| Formula | Case | Functional | Remark | Isotropic HFCC of ²⁹Si [MHz] | b(²⁹Si) (A∥ = a + 2b) [MHz] |
|---|---|---|---|---|---|
| 4H-CSi | Mg–F complex (Mg_{Si}–F_{i}), 4H polytype, charge +1, spin 1, on the quasi-cubic site of Si, about Cs symmetry, nucleus: Si with 4 C at 1.85 to 1.95 Å and 1 Mg at 2.58 Å, 1.87 Å from the atom with the most spin, mean of 2 alike | PBEsol on HSE06 geometries | the isotropic part lacks core polarization | 8.56 | -0.39 |
| Si | substitutional Cl dopant, charge 0, spin 1/2, about C1 symmetry, nucleus: Si with 4 Si at 2.35 to 2.36 Å, 6.82 Å from the atom with the most spin | hybrid DFT (HSE06) | may be spin-contaminated; rough, as it's sensitive to the k-mesh; the isotropic part lacks core polarization | -45.0 | -3.01 |